Calculated properties

r2SCAN + Boltzmann transport with a constant mean free path gives Mo2As3 (C2/m, no. 12) (r2SCAN-relaxed structure, b < c < a) (remark: not checked against measurements) a Δρ_⊥/ρ_0 (orbital, averaged over three axes, Bλ = 100 T·nm) of 2.5 %, a Δρ_⊥/ρ_0 (orbital, averaged over three axes, Bλ = 1000 T·nm) of 75 %, an orbital contribution to the longitudinal magnetoresistance at Bλ = 100 T nm, averaged over x, y and z of 1.3 % and an orbital contribution to the longitudinal magnetoresistance at Bλ = 1000 T nm, averaged over x, y and z of 27 %. PBEsol + Boltzmann transport with a constant mean free path predicts that Ba3Pt4Al4 (Cmcm) (r2SCAN structure, axes b < a < c) (remark: not checked against measurements) has a Δρ_⊥/ρ_0 (orbital, averaged over three axes, Bλ = 100 T·nm) of 4.8 %, a Δρ_⊥/ρ_0 (orbital, averaged over three axes, Bλ = 1000 T·nm) of 86 %, an orbital contribution to the longitudinal magnetoresistance at Bλ = 100 T nm, averaged over x, y and z of 2.3 % and an orbital contribution to the longitudinal magnetoresistance at Bλ = 1000 T nm, averaged over x, y and z of 30 %. PBEsol + Boltzmann transport with a constant mean free path predicts that C14 Laves phase Cu3Mg2Si (after r2SCAN structural relaxation) (remark: not checked against measurements) has a Δρ_⊥/ρ_0 (orbital, averaged over three axes, Bλ = 100 T·nm) of 2.0 %, a Δρ_⊥/ρ_0 (orbital, averaged over three axes, Bλ = 1000 T·nm) of 49 %, an orbital contribution to the longitudinal magnetoresistance at Bλ = 100 T nm, averaged over x, y and z of 0.76 % and an orbital contribution to the longitudinal magnetoresistance at Bλ = 1000 T nm, averaged over x, y and z of 19 %. HSE06 + Boltzmann transport with a constant mean free path gives GaNiLa (P21/c, no. 14) (r²SCAN geometry, a < b < c setting) (remark: not checked against measurements) a Δρ_⊥/ρ_0 (orbital, averaged over three axes, Bλ = 100 T·nm) of 2.7 %, a Δρ_⊥/ρ_0 (orbital, averaged over three axes, Bλ = 1000 T·nm) of 79 %, an orbital contribution to the longitudinal magnetoresistance at Bλ = 100 T nm, averaged over x, y and z of 1.1 % and an orbital contribution to the longitudinal magnetoresistance at Bλ = 1000 T nm, averaged over x, y and z of 20 %. r2SCAN with spin–orbit coupling + Boltzmann transport with a constant mean free path predicts that Zr5Sb3Se (P63/mcm) (r2SCAN structure) (remark: not checked against measurements) has a Δρ_⊥/ρ_0 (orbital, averaged over three axes, Bλ = 100 T·nm) of 4.8 %, a Δρ_⊥/ρ_0 (orbital, averaged over three axes, Bλ = 1000 T·nm) of 95 %, an orbital contribution to the longitudinal magnetoresistance at Bλ = 100 T nm, averaged over x, y and z of 2.1 % and an orbital contribution to the longitudinal magnetoresistance at Bλ = 1000 T nm, averaged over x, y and z of 29 %. HSE06 + Boltzmann transport with a constant mean free path gives La3HfSb5 (P63/mcm) (r2SCAN structure) (remark: not checked against measurements; without dispersion, so weakly bound layers or chains may lie too far apart) a Δρ_⊥/ρ_0 (orbital, averaged over three axes, Bλ = 100 T·nm) of 1.7 %, a Δρ_⊥/ρ_0 (orbital, averaged over three axes, Bλ = 1000 T·nm) of 27 %, an orbital contribution to the longitudinal magnetoresistance at Bλ = 100 T nm, averaged over x, y and z of 1.1 % and an orbital contribution to the longitudinal magnetoresistance at Bλ = 1000 T nm, averaged over x, y and z of 11 %. PBEsol + Boltzmann transport with a constant mean free path gives TaSn2 (Fddd) (r2SCAN structure, axes a < b < c) (remark: not checked against measurements) a Δρ_⊥/ρ_0 (orbital, averaged over three axes, Bλ = 100 T·nm) of 4.7 %, a Δρ_⊥/ρ_0 (orbital, averaged over three axes, Bλ = 1000 T·nm) of 95 %, an orbital contribution to the longitudinal magnetoresistance at Bλ = 100 T nm, averaged over x, y and z of 2.1 % and an orbital contribution to the longitudinal magnetoresistance at Bλ = 1000 T nm, averaged over x, y and z of 29 %. PBEsol + Boltzmann transport with a constant mean free path predicts that Pt2PbO4 (P-1, no. 2) (r²SCAN geometry, a < b < c setting) (remark: not checked against measurements) has a Δρ_⊥/ρ_0 (orbital, averaged over three axes, Bλ = 100 T·nm) of 1.9 %, a Δρ_⊥/ρ_0 (orbital, averaged over three axes, Bλ = 1000 T·nm) of 46 %, an orbital contribution to the longitudinal magnetoresistance at Bλ = 100 T nm, averaged over x, y and z of 0.89 % and an orbital contribution to the longitudinal magnetoresistance at Bλ = 1000 T nm, averaged over x, y and z of 21 %. HSE06 + Boltzmann transport with a constant mean free path predicts that Heusler SnNi2Lu (Fm-3m, no. 225) (after r2SCAN structural relaxation) (remark: not checked against measurements) has a Δρ_⊥/ρ_0 (orbital, averaged over three axes, Bλ = 100 T·nm) of 1.0 %, a Δρ_⊥/ρ_0 (orbital, averaged over three axes, Bλ = 1000 T·nm) of 32 %, an orbital contribution to the longitudinal magnetoresistance at Bλ = 100 T nm, averaged over x, y and z of 0.74 % and an orbital contribution to the longitudinal magnetoresistance at Bλ = 1000 T nm, averaged over x, y and z of 21 %. r2SCAN + Boltzmann transport with a constant mean free path predicts that rocksalt zirconium monocarbide (Fm-3m, no. 225) (after r2SCAN structural relaxation) (remark: not checked against measurements) has a Δρ_⊥/ρ_0 (orbital, averaged over three axes, Bλ = 100 T·nm) of 1.8 %, a Δρ_⊥/ρ_0 (orbital, averaged over three axes, Bλ = 1000 T·nm) of 70 %, an orbital contribution to the longitudinal magnetoresistance at Bλ = 100 T nm, averaged over x, y and z of 0.18 % and an orbital contribution to the longitudinal magnetoresistance at Bλ = 1000 T nm, averaged over x, y and z of 3.1 %. r2SCAN with spin–orbit coupling + Boltzmann transport with a constant mean free path gives PdLaSb (P63/mmc, no. 194) (after r2SCAN structural relaxation) (remark: not checked against measurements; without dispersion, so weakly bound layers or chains may lie too far apart) a Δρ_⊥/ρ_0 (orbital, averaged over three axes, Bλ = 100 T·nm) of 3.1 %, a Δρ_⊥/ρ_0 (orbital, averaged over three axes, Bλ = 1000 T·nm) of 110 %, an orbital contribution to the longitudinal magnetoresistance at Bλ = 100 T nm, averaged over x, y and z of 0.21 % and an orbital contribution to the longitudinal magnetoresistance at Bλ = 1000 T nm, averaged over x, y and z of 3.1 %. r2SCAN + Boltzmann transport with a constant mean free path predicts that molybdenum(IV) telluride (P21/m, no. 11) (DFT-r2SCAN optimised structure, b_0 < a_0 < c_0) (remark: not checked against measurements; without dispersion, so weakly bound layers or chains may lie too far apart) has a Δρ_⊥/ρ_0 (orbital, averaged over three axes, Bλ = 100 T·nm) of 5.3 %, a Δρ_⊥/ρ_0 (orbital, averaged over three axes, Bλ = 1000 T·nm) of 160 %, an orbital contribution to the longitudinal magnetoresistance at Bλ = 100 T nm, averaged over x, y and z of 1.2 % and an orbital contribution to the longitudinal magnetoresistance at Bλ = 1000 T nm, averaged over x, y and z of 15 %. LAK + Boltzmann transport with a constant mean free path predicts that MnP-type RhSb (DFT-r2SCAN optimised structure, b_0 < a_0 < c_0) (remark: not checked against measurements) has a Δρ_⊥/ρ_0 (orbital, averaged over three axes, Bλ = 100 T·nm) of 1.4 %, a Δρ_⊥/ρ_0 (orbital, averaged over three axes, Bλ = 1000 T·nm) of 38 %, an orbital contribution to the longitudinal magnetoresistance at Bλ = 100 T nm, averaged over x, y and z of 0.55 % and an orbital contribution to the longitudinal magnetoresistance at Bλ = 1000 T nm, averaged over x, y and z of 11 %. PBEsol + Boltzmann transport with a constant mean free path gives distrontium nitride (R-3m, no. 166) (after r2SCAN structural relaxation) (remark: not checked against measurements; without dispersion, so weakly bound layers or chains may lie too far apart) a Δρ_⊥/ρ_0 (orbital, averaged over three axes, Bλ = 100 T·nm) of 0.20 %, a Δρ_⊥/ρ_0 (orbital, averaged over three axes, Bλ = 1000 T·nm) of 16 %, an orbital contribution to the longitudinal magnetoresistance at Bλ = 100 T nm, averaged over x, y and z of 0.17 % and an orbital contribution to the longitudinal magnetoresistance at Bλ = 1000 T nm, averaged over x, y and z of 14 %. r2SCAN with spin–orbit coupling + Boltzmann transport with a constant mean free path gives low-temperature Sn2Ni3 (DFT-r2SCAN optimised structure, b_0 < a_0 < c_0) (remark: not checked against measurements) a Δρ_⊥/ρ_0 (orbital, averaged over three axes, Bλ = 100 T·nm) of 5.8 %, a Δρ_⊥/ρ_0 (orbital, averaged over three axes, Bλ = 1000 T·nm) of 100 %, an orbital contribution to the longitudinal magnetoresistance at Bλ = 100 T nm, averaged over x, y and z of 2.1 % and an orbital contribution to the longitudinal magnetoresistance at Bλ = 1000 T nm, averaged over x, y and z of 30 %. r2SCAN + Boltzmann transport with a constant mean free path gives RuLaGe3 (I4mm, no. 107) (after r2SCAN structural relaxation) (remark: not checked against measurements) a Δρ_⊥/ρ_0 (orbital, averaged over three axes, Bλ = 100 T·nm) of 0.50 %, a Δρ_⊥/ρ_0 (orbital, averaged over three axes, Bλ = 1000 T·nm) of 25 %, an orbital contribution to the longitudinal magnetoresistance at Bλ = 100 T nm, averaged over x, y and z of 0.15 % and an orbital contribution to the longitudinal magnetoresistance at Bλ = 1000 T nm, averaged over x, y and z of 6.5 %. LAK + Boltzmann transport with a constant mean free path predicts that Ta2Te3 (C2/m, no. 12) (r2SCAN-relaxed structure, b < c < a) (remark: not checked against measurements; without dispersion, so weakly bound layers or chains may lie too far apart) has a Δρ_⊥/ρ_0 (orbital, averaged over three axes, Bλ = 100 T·nm) of 1.5 %, a Δρ_⊥/ρ_0 (orbital, averaged over three axes, Bλ = 1000 T·nm) of 51 %, an orbital contribution to the longitudinal magnetoresistance at Bλ = 100 T nm, averaged over x, y and z of 0.70 % and an orbital contribution to the longitudinal magnetoresistance at Bλ = 1000 T nm, averaged over x, y and z of 20 %. PBEsol + Boltzmann transport with a constant mean free path gives Cu5Zr (F-43m, no. 216) (after r2SCAN structural relaxation) (remark: not checked against measurements) a Δρ_⊥/ρ_0 (orbital, averaged over three axes, Bλ = 100 T·nm) of 0.81 %, a Δρ_⊥/ρ_0 (orbital, averaged over three axes, Bλ = 1000 T·nm) of 30 %, an orbital contribution to the longitudinal magnetoresistance at Bλ = 100 T nm, averaged over x, y and z of 0.39 % and an orbital contribution to the longitudinal magnetoresistance at Bλ = 1000 T nm, averaged over x, y and z of 8.6 %. r2SCAN with spin–orbit coupling + Boltzmann transport with a constant mean free path gives Y5Si3C (P63/mcm) (r2SCAN structure) (remark: not checked against measurements) a Δρ_⊥/ρ_0 (orbital, averaged over three axes, Bλ = 100 T·nm) of 2.8 %, a Δρ_⊥/ρ_0 (orbital, averaged over three axes, Bλ = 1000 T·nm) of 61 %, an orbital contribution to the longitudinal magnetoresistance at Bλ = 100 T nm, averaged over x, y and z of 1.4 % and an orbital contribution to the longitudinal magnetoresistance at Bλ = 1000 T nm, averaged over x, y and z of 23 %. LAK + Boltzmann transport with a constant mean free path predicts that Heusler SnNi2Li (after r2SCAN structural relaxation) (remark: not checked against measurements; the lattice has imaginary phonons at 295 K in one or more functionals) has a Δρ_⊥/ρ_0 (orbital, averaged over three axes, Bλ = 100 T·nm) of 0.86 %, a Δρ_⊥/ρ_0 (orbital, averaged over three axes, Bλ = 1000 T·nm) of 21 %, an orbital contribution to the longitudinal magnetoresistance at Bλ = 100 T nm, averaged over x, y and z of 0.13 % and an orbital contribution to the longitudinal magnetoresistance at Bλ = 1000 T nm, averaged over x, y and z of 3.8 %. LAK + Boltzmann transport with a constant mean free path predicts that AuCa3N (Pm-3m, no. 221) (after r2SCAN structural relaxation) (remark: not checked against measurements) has a Δρ_⊥/ρ_0 (orbital, averaged over three axes, Bλ = 100 T·nm) of 0.92 %, a Δρ_⊥/ρ_0 (orbital, averaged over three axes, Bλ = 1000 T·nm) of 33 %, an orbital contribution to the longitudinal magnetoresistance at Bλ = 100 T nm, averaged over x, y and z of 0.27 % and an orbital contribution to the longitudinal magnetoresistance at Bλ = 1000 T nm, averaged over x, y and z of 5.8 %. LAK + Boltzmann transport with a constant mean free path gives L12 Pt3Ga (Pm-3m) (r2SCAN structure) (remark: not checked against measurements; the lattice has imaginary phonons at 295 K in one or more functionals) a Δρ_⊥/ρ_0 (orbital, averaged over three axes, Bλ = 100 T·nm) of 0.80 %, a Δρ_⊥/ρ_0 (orbital, averaged over three axes, Bλ = 1000 T·nm) of 33 %, an orbital contribution to the longitudinal magnetoresistance at Bλ = 100 T nm, averaged over x, y and z of 0.65 % and an orbital contribution to the longitudinal magnetoresistance at Bλ = 1000 T nm, averaged over x, y and z of 27 %. PBEsol + Boltzmann transport with a constant mean free path predicts that Sn3CuZr5 (P63/mcm, no. 193) (after r2SCAN structural relaxation) (remark: not checked against measurements) has a Δρ_⊥/ρ_0 (orbital, averaged over three axes, Bλ = 100 T·nm) of 3.6 %, a Δρ_⊥/ρ_0 (orbital, averaged over three axes, Bλ = 1000 T·nm) of 64 %, an orbital contribution to the longitudinal magnetoresistance at Bλ = 100 T nm, averaged over x, y and z of 1.9 % and an orbital contribution to the longitudinal magnetoresistance at Bλ = 1000 T nm, averaged over x, y and z of 28 %. r2SCAN with spin–orbit coupling + Boltzmann transport with a constant mean free path gives NiHf6Sb2 (P-62m, no. 189) (after r2SCAN structural relaxation) (remark: not checked against measurements) a Δρ_⊥/ρ_0 (orbital, averaged over three axes, Bλ = 100 T·nm) of 1.0 %, a Δρ_⊥/ρ_0 (orbital, averaged over three axes, Bλ = 1000 T·nm) of 37 %, an orbital contribution to the longitudinal magnetoresistance at Bλ = 100 T nm, averaged over x, y and z of 0.54 % and an orbital contribution to the longitudinal magnetoresistance at Bλ = 1000 T nm, averaged over x, y and z of 21 %. LAK + Boltzmann transport with a constant mean free path predicts that beta-Sn4Ir (after r2SCAN structural relaxation) (remark: not checked against measurements) has a Δρ_⊥/ρ_0 (orbital, averaged over three axes, Bλ = 100 T·nm) of 5.1 %, a Δρ_⊥/ρ_0 (orbital, averaged over three axes, Bλ = 1000 T·nm) of 84 %, an orbital contribution to the longitudinal magnetoresistance at Bλ = 100 T nm, averaged over x, y and z of 2.1 % and an orbital contribution to the longitudinal magnetoresistance at Bλ = 1000 T nm, averaged over x, y and z of 24 %. PBEsol + Boltzmann transport with a constant mean free path gives LuPdGa2 (Cmcm) (r2SCAN structure, axes a < c < b) (remark: not checked against measurements) a Δρ_⊥/ρ_0 (orbital, averaged over three axes, Bλ = 100 T·nm) of 1.0 %, a Δρ_⊥/ρ_0 (orbital, averaged over three axes, Bλ = 1000 T·nm) of 28 %, an orbital contribution to the longitudinal magnetoresistance at Bλ = 100 T nm, averaged over x, y and z of 0.43 % and an orbital contribution to the longitudinal magnetoresistance at Bλ = 1000 T nm, averaged over x, y and z of 12 %. r2SCAN + Boltzmann transport with a constant mean free path gives PdNbSi (Pnma, no. 62) (DFT-r2SCAN optimised structure, b_0 < a_0 < c_0) (remark: not checked against measurements) a Δρ_⊥/ρ_0 (orbital, averaged over three axes, Bλ = 100 T·nm) of 2.5 %, a Δρ_⊥/ρ_0 (orbital, averaged over three axes, Bλ = 1000 T·nm) of 65 %, an orbital contribution to the longitudinal magnetoresistance at Bλ = 100 T nm, averaged over x, y and z of 1.6 % and an orbital contribution to the longitudinal magnetoresistance at Bλ = 1000 T nm, averaged over x, y and z of 29 %. LAK + Boltzmann transport with a constant mean free path predicts that Cu4KSb2 (R-3m, no. 166) (after r2SCAN structural relaxation) (remark: not checked against measurements) has a Δρ_⊥/ρ_0 (orbital, averaged over three axes, Bλ = 100 T·nm) of 1.3 %, a Δρ_⊥/ρ_0 (orbital, averaged over three axes, Bλ = 1000 T·nm) of 46 %, an orbital contribution to the longitudinal magnetoresistance at Bλ = 100 T nm, averaged over x, y and z of 1.1 % and an orbital contribution to the longitudinal magnetoresistance at Bλ = 1000 T nm, averaged over x, y and z of 13 %. PBEsol + Boltzmann transport with a constant mean free path gives Rh2KAs2 (I4/mmm, no. 139) (after r2SCAN structural relaxation) (remark: not checked against measurements) a Δρ_⊥/ρ_0 (orbital, averaged over three axes, Bλ = 100 T·nm) of 1.3 %, a Δρ_⊥/ρ_0 (orbital, averaged over three axes, Bλ = 1000 T·nm) of 45 %, an orbital contribution to the longitudinal magnetoresistance at Bλ = 100 T nm, averaged over x, y and z of 0.21 % and an orbital contribution to the longitudinal magnetoresistance at Bλ = 1000 T nm, averaged over x, y and z of 6.9 %. r2SCAN with spin–orbit coupling + Boltzmann transport with a constant mean free path gives GaSc3C (Pm-3m, no. 221) (after r2SCAN structural relaxation) (remark: not checked against measurements; its Fermi surface is small, so slight doping could change this greatly) a Δρ_⊥/ρ_0 (orbital, averaged over three axes, Bλ = 100 T·nm) of 5.6 %, a Δρ_⊥/ρ_0 (orbital, averaged over three axes, Bλ = 1000 T·nm) of 200 %, an orbital contribution to the longitudinal magnetoresistance at Bλ = 100 T nm, averaged over x, y and z of 1.4 % and an orbital contribution to the longitudinal magnetoresistance at Bλ = 1000 T nm, averaged over x, y and z of 12 %. r2SCAN with spin–orbit coupling + Boltzmann transport with a constant mean free path predicts that Y3Pd2Si3 (Cmcm) (r2SCAN structure, axes a < b < c) (remark: not checked against measurements) has a Δρ_⊥/ρ_0 (orbital, averaged over three axes, Bλ = 100 T·nm) of 2.6 %, a Δρ_⊥/ρ_0 (orbital, averaged over three axes, Bλ = 1000 T·nm) of 88 %, an orbital contribution to the longitudinal magnetoresistance at Bλ = 100 T nm, averaged over x, y and z of 0.60 % and an orbital contribution to the longitudinal magnetoresistance at Bλ = 1000 T nm, averaged over x, y and z of 12 %. r2SCAN + Boltzmann transport with a constant mean free path predicts that Sn2Cu2Ca (C2/m, no. 12) (r2SCAN-relaxed structure, b < c < a) (remark: not checked against measurements) has a Δρ_⊥/ρ_0 (orbital, averaged over three axes, Bλ = 100 T·nm) of 1.2 %, a Δρ_⊥/ρ_0 (orbital, averaged over three axes, Bλ = 1000 T·nm) of 34 %, an orbital contribution to the longitudinal magnetoresistance at Bλ = 100 T nm, averaged over x, y and z of 0.46 % and an orbital contribution to the longitudinal magnetoresistance at Bλ = 1000 T nm, averaged over x, y and z of 14 %.